Calculated properties

When an O atom (bonded to 1 In, 1 Ga and 1 Zn; 3.49 Å from the defect) at an O vacancy holding one H (charge +1; as H on metal; the missing O was bonded to 1 In, 1 Ga and 1 Zn; nearest metals Ga at 1.5 Å, Zn at 2.4 Å, In at 3.3 Å, Zn at 3.4 Å and Zn at 3.4 Å) in underdense amorphous InGaZnO4 of density 5.24 g/cm³ is calculated with r²SCAN (remark: not checked against measurements; a learned potential made the glass; without the cell's charged background, about 0.2 eV higher per unit of positive charge; with the core hole its sign may differ), the initial-state chemical shift of the O 1s binding energy from its mean in the defect-free film is -0.23 eV and the ΔE_B(O 1s, initial state) with respect to the same site in the defect-free cell is -0.15 eV.
When a PKA on the O sublattice of SiO2 (low-quartz structure, supercell of 180 atoms at 0 K, struck atom bound to 2 Si and launched along [-0.02 0.02 0.01 -1], 43° from the vector to one of them, Si at forward distance 1.2 Å and lateral offset 1.1 Å) is calculated with r2SCAN molecular dynamics (remark: this method missed its lab check in oxides; from the kinematics of one head-on collision with a free atom), the minimum xenon ion kinetic energy to reach the recoil threshold for any stable defect is 55.8 eV and the electron beam energy threshold for any lasting displacement damage is 139 keV.
When bis(ethylcyclopentadienyl)ruthenium adsorbed on a full inhibitor layer of chlorotrimethylsilane (bound by SiMe3Cl → SiC3H8Cl* + ½ H2; 1.9 per nm²), less one molecule per cell, on bare Ru(0001) slab (1.57 nm² supercell) is calculated with r2SCAN+rVV10 (remark: not checked against measurements; includes a rearrangement of the surface; the inhibitors move aside, over an unknown barrier; the reference layer relaxed to a lower form), the E_ads of the molecule (negative = bound) is -1.73 eV.
When the Ti–F complex (TiHf–FO) in monoclinic HfO2 (P2_1/c) (charge-state-specific ground-state geometry) is calculated with r²SCAN (remark: its two charges lie on unlike sites or axes; not checked against measurements), the (+/0) CTL above the VBM is 2.89 eV, the pressure coefficient of ε(+1/0) − E_V is 22 meV/GPa and the pressure dependence of the (+1/0) level depth below E_C, d(E_C − E_T)/dP is -16 meV/GPa.